compound & system & theory & remark & result \\
\hline
hydrogenated amorphous silicon carbon nitride (SiCN:H) with 39 at.% H (model composition Si$_{36}$N$_{22}$C$_{28}$H$_{54}$) & reaction Si-H + H2O → Si-OH + H2 of one molecule with one Si-H bond, at one 1.49 Å Si–H bond selected for a low transition-state energy, attacked Si coordinated by 1 H, 2 N and 1 C, leaving H by 1 Si & transition-state theory on r2SCAN+rVV10 & not checked against measurements; the glass is a bond-switching model; other bonds change too; rough, as the saddle's unstable mode wasn't resolved; no tunnelling or back reaction & log10 of the pre-exponential factor in s⁻¹ at 900 °C, including the zero-point contribution 11.0 \\
carbon-bridged OSG (SiCOH) with bridging CH$_2$:O = 1:3 (model Si$_{32}$C$_{16}$O$_{48}$H$_{32}$) & reaction Si-O + H2O → Si-OH + H-O of one molecule with one Si-O bond, attack at the Si of one SiO2C2 unit, 1.63 Å bond taken as typical, leaving O shared by 2 Si with a bridging angle of 145° & transition-state theory on r2SCAN+rVV10 & not checked against measurements; the glass is a bond-switching model; rough, as the saddle's unstable mode wasn't resolved; no tunnelling or back reaction & log10 of the pre-exponential factor in s⁻¹ at 900 °C, including the zero-point contribution 11.2 \\
non-crystalline SiC hydrogenated to 42 at.% H (cell formula Si$_{40}$C$_{44}$H$_{60}$) & reaction Si-C + H2O → Si-OH + H-C of one molecule with one Si-C bond, attack at Si in 4-fold C coordination, breaking a typical 1.9 Å bond to C, which has 2 H and 2 Si nearest neighbors and bond angles of 106°, 108° and 109° with that bond & transition-state theory on r2SCAN+rVV10 & not checked against measurements; the glass is a bond-switching model; no tunnelling or back reaction & log10 of the pre-exponential factor in s⁻¹ at 25 °C, including the zero-point contribution 14.4; log10(k/s⁻¹) at 400 °C, with the molecule already next to the bond -9.9; log10(r/s⁻¹) for the per-bond rate r at 400 °C and an equilibrium gas pressure of 1 bar -15.4; log10 of the pre-exponential factor in s⁻¹ at 400 °C, including the zero-point contribution 13.0; log10(k/s⁻¹) at 900 °C, with the molecule already next to the bond -0.6; log10(r/s⁻¹) for the per-bond rate r at 900 °C and an equilibrium gas pressure of 1 bar -6.5 \\
carbon-doped oxide (SiCOH) with one CH3 for every three Si (amorphous Si$_{30}$C$_{10}$O$_{55}$H$_{30}$ model) & reaction Si-CH3 + NH3 → Si-NH2 + CH4 of one molecule with one Si-CH3 bond, for one representative 1.83 Å Si–C bond, attacked Si coordinated by 3 O and 1 C, leaving C by 3 H and 1 Si, at 108°, 112° and 113° to the breaking bond & transition-state theory on r2SCAN+rVV10 & not checked against measurements; the glass is a bond-switching model; no tunnelling or back reaction & log10 of the pre-exponential factor in s⁻¹ at 25 °C, including the zero-point contribution 13.9; log10(k/s⁻¹) at 400 °C, with the molecule already next to the bond -4.7; log10(r/s⁻¹) for the per-bond rate r at 400 °C and an equilibrium gas pressure of 1 bar -9.6; log10 of the pre-exponential factor in s⁻¹ at 400 °C, including the zero-point contribution 12.6; log10(k/s⁻¹) at 900 °C, with the molecule already next to the bond 2.2; log10(r/s⁻¹) for the per-bond rate r at 900 °C and an equilibrium gas pressure of 1 bar -3.0 \\
Si$_{27}$C$_{18}$O$_{45}$H$_{54}$ model of porous organosilicate glass (SiCOH) with two methyls for every three silicon atoms & reaction Si-CH3 + HF → Si-F + CH4 of one molecule with one Si-CH3 bond, at one 1.84 Å bond picked for a low transition state, with the attacked Si bonded to O at 1.62, O at 1.62, O at 1.63 and C at 1.84 Å, and the leaving C to H at 1.09, H at 1.10, H at 1.10 and Si at 1.84 Å at angles of 110°, 111° and 111° to the bond & transition-state theory on r2SCAN+rVV10 & not checked against measurements; the glass is a bond-switching model; no tunnelling or back reaction & log10 of the pre-exponential factor in s⁻¹ at 25 °C, including the zero-point contribution 13.6; log10(k/s⁻¹) at 400 °C, with the molecule already next to the bond 0.0; log10(r/s⁻¹) for the per-bond rate r at 400 °C and an equilibrium gas pressure of 1 bar -3.7; log10 of the pre-exponential factor in s⁻¹ at 400 °C, including the zero-point contribution 12.9; log10(k/s⁻¹) at 900 °C, with the molecule already next to the bond 5.2; log10(r/s⁻¹) for the per-bond rate r at 900 °C and an equilibrium gas pressure of 1 bar 0.4 \\